crystal	space group	system	method	remark	result
4H-carborundum	-	Ni dopant on a Si site, 4H polytype, charge 0, spin 1, on the hexagonal site of Si, about Cs symmetry, nucleus: C with 3 Si at 1.87 to 1.91 Å and 1 Ni at 1.95 Å, 1.95 Å from the atom with the most spin, mean of 2 alike	HSE06	-	isotropic HFCC for ¹³C 3.63 MHz; ¹³C anisotropic hyperfine parameter b (A∥ = a + 2b) -4.83 MHz; Voronoi atomic spin population ρ -0.011 electrons; PAW-sphere p spin population of the atom -0.015 electrons
SiO2 (amorphous, 4.1 surface OH per nm²)	-	I atom (bonded to Hf; I-Hf 2.69 Å; one of 2 alike) of intact adsorbed HfI4, adsorbed at a surface density of 0.69 × 10¹⁴ per cm²	HSE06 ΔSCF on r²SCAN+rVV10 geometries	its lab check passed, but had no case like this; one small patch, and a learned potential made the glass; the surface is metastable, as it has a lower form	EB(I 3d5/2) (adsorbate-free surface E_vac = 0, calibrated to one experimental line) 624.75 eV
low-density amorphous structure of InGaZnO4 at 5.53 grams per cubic centimetre	-	O atom (of a hydroxyl; neighbours Ga at 1.86 Å (which has 4 O), Ga at 1.90 Å (4 O); H at 1.033 Å; 1.03 Å from the defect) at interstitial H (charge +1; as a hydroxyl; nearest metals Ga at 2.3 Å, Ga at 2.3 Å, Zn at 2.5 Å, In at 2.9 Å and In at 3.0 Å), spectrum broadened by 1 eV, photon energies calibrated using the experimental ZnO peak	r²SCAN with half a core hole	such values missed their lab check; a learned potential made the glass; includes a lasting rearrangement of the glass	X-ray absorption onset E_onset at the O K edge (0.25 Mb criterion) 534.22 eV; center of mass of the O K-edge XAS spectrum between 528 and 548 eV 540.59 eV; oxygen K-edge absorption peak energy (1st of 2 peaks) 538.1 eV; O K-edge absorption peak energy (2nd of 2 peaks) 541.4 eV
a 5-atom Rh cluster on TiN(111), with a full layer of O in the places of the next N	-	lowest form found, unreacted with the surface	RPBE	the same calculation in r2SCAN+rVV10 missed its lab check; rests on an intact structure that is metastable against reacting with the surface; an idealized termination	binding energy per atom relative to isolated adatoms (positive = bound) 1.18 eV; energy to remove one atom from the cluster as an isolated adatom 1.46 eV; ΔE per atom relative to bulk metal 2.20 eV; binding energy per atom relative to free atoms (positive = bound) 2.78 eV; splitting energy into 3-atom + 2-atom adsorbed clusters 3.42 eV
the aqueous reaction HF + Ti(OH)3(OSi(OH)3) → SiF(OH)3 + Ti(OH)4	-	undissociated molecules at 1 mol/L in pure water, no explicit solvent	LC-ωPBE-D3(BJ)/SMD//B3LYP-D4	checked against only a few measurements; the continuum hydrates HF too weakly	Gibbs free energy change for the reaction at 25 °C -28.3 kJ mol⁻¹
SiH2(ads) on IrSi(011) (b < a < c setting) with outermost Si layer	-	-	RPBE//rev-vdW-DF2	the same calculation in rev-vdW-DF2 missed its lab check; some starts fell apart, so it may be short-lived	formation energy referenced to gas-phase SiH4 and H2 -0.88 eV
the reaction Al(CH3)ClI* → AlClI* + CH3* on Al/Sc-terminated Al3Sc(111)	-	-	RPBE//rev-vdW-DF2	-	Ea from the adsorbed reactant 1.04 eV; apparent activation energy relative to the gas-phase reactant -0.04 eV
(2×1) Si(100) with one fluorine atom chemisorbed on each atom of the surface dimers	-	etch step (*Si)2(*SiF)Si• + XeF2(g) → (*Si)2(*SiF)SiF + XeF(g) (the dangling bond taking F from XeF2), computational cell spanning 1.18 nm² in the surface plane	HSE06-D3(BJ)//r²SCAN+rVV10 with a CCSD(T) cluster correction	not checked against measurements	initial-state adsorption energy Ead (negative for binding) -0.53 eV; ΔE_rxn with reactants and products at infinite separation -3.14 eV; reaction energy from separated reactants to adsorbed products -3.27 eV; desorption energy of the gas-phase product 0.12 eV
HfO2 on SiO2 (both amorphous)	-	Hf atom (bonded to 5 O at 1.94 to 2.15 Å; 2.2 Å from the defect's centre; 0.8 Å into the amorphous HfO2 from the interface) at an O vacancy (charge +1; spin moment 1 μB; 2.7 Å into the amorphous HfO2 from the interface) in a stack	HSE06	one small model of the interface; includes a wider rearrangement of the stack	ground-state IAO charge of Hf 1.48 e
reaction MoCp(CO)2* → Mo(CO)2* + (Cp)* on Mo(110) precovered with 11.4 O per nm²	-	1.75 nm² of surface per periodic cell	RPBE//rev-vdW-DF2	the layer rearranges into a higher form than its reference, and a lower one may exist; the layer has a lower arrangement that the search missed; the barrier may be far too high, as the path may not begin at the reactant's lowest pose	reverse barrier referenced to the products adsorbed separately 1.85 eV
amorphous gallium-zinc oxide (1:5 Ga:Zn)	-	Ga atom (neighbours O at 1.79, 1.83 and 1.93 Å; nearest metal Zn at 2.82 Å; 1.78 Å from the defect) with the most spin in its sphere at an O vacancy (charge +1; the missing O was bonded to 1 Ga and 2 Zn; nearest metals Ga at 1.8 Å, Zn at 1.8 Å, Zn at 1.8 Å, Zn at 3.1 Å and Zn at 3.4 Å)	HSE06 on r²SCAN geometries	a learned potential made the glass; this form is never the stable one in HSE06	integrated s spin density within the atom's PAW sphere 0.055 electrons; atomic p spin population (PAW sphere) 0.071 electrons; local d spin magnetization in the PAW sphere 0.014 electrons
Al5W	#182	anti-site disordering, S_LRO = -0.01, versus 1 for the ordered crystal and 0 for random site occupancy	LDA on PBEsol geometries	a cell changed shape, which a film might not allow	DOS at EF 0.44 states/(eV atom); energy per atom relative to the perfect crystal 0.154 eV/atom
the aqueous cleavage of the Si-O bond of Si(CH3)2(OH)-OSiH3 (a cluster model of a low-k organosilicate) by OH⁻	-	3 further explicit waters, etchant at 1 mol/L, associative path	PBE0-D3(BJ)/SMD//B3LYP-D4	this method missed its lab check	Gibbs free energy of the reactant complex relative to the separated reactants at 25 °C -5.0 kJ mol⁻¹; relative Gibbs energy of TS1 (Si-O formation, 25 °C, separated reactants taken as zero) 64.5 kJ mol⁻¹; free energy ΔG of the reaction intermediate referenced to infinitely separated reactants (adduct, 25 °C) 55.8 kJ mol⁻¹; ΔG_TS2 relative to the free reactants (Si-O breaking, T = 25 °C) 61.7 kJ mol⁻¹; ΔG of the product complex vs. separated reactants (25 °C) -5.4 kJ mol⁻¹
gaseous BF2(NH3)	-	name: amminedifluoroboron	r²SCAN-D4//ωB97X-D3(BJ)	not checked against measurements; a structure keeps a stray imaginary mode	adiabatic ionisation energy 5.52 eV
ligand exchange [ZrCl2(OH)2(H2O)2] + Cl⁻ + H⁺ ⇌ [ZrCl3(OH)(H2O)2] + H2O in water	-	-	r²SCAN-D4/SMD//B3LYP-D4 with 12 explicit outer waters	not checked against measurements, and ωB97M-V/SMD's mean absolute error on binding constants is 1.8 log units	log K at 25 °C -1.5
a 5-atom Ir cluster on Pt(111)	-	unreacted with the surface	PBEsol	the same calculation in r2SCAN+rVV10 missed its lab check	energy of the heaped or upright form less the flat-lying form 0.30 eV